First-principles data

| compound | space group | system | theory | remark | activation energy of diffusion at a fixed vacancy concentration [eV] |
|---|---|---|---|---|---|
| RuAl | Pm-3m | Co migration by the vacancy mechanism, on Al's site, paired with a vacancy of Al | PBEsol on r2SCAN geometries | the same calculation in r2SCAN missed its lab check; an upper bound; the vacancy wasn't relaxed in its final electronic state | 3.16 |
| cubic NiAl | Pm-3m | vacancy-mediated Pt diffusion, substitutional on the Ni site, paired with V_Ni | PBEsol on r2SCAN geometries | the same calculation in r2SCAN missed its lab check | 2.83 |
| hexagonal Ti5Si3 | P6_3/mcm | vacancy-mediated Mo diffusion, substitutional on the Ti site, paired with V_Ti | DFT-r2SCAN | this method missed its lab check; a lower path may be missing | 3.14 |
| cubic HfN | Fm-3m | vacancy-mediated Au diffusion, substitutional on the N site, paired with V_N | RPBE on r2SCAN geometries | the same calculation in r2SCAN missed its lab check | 3.09 |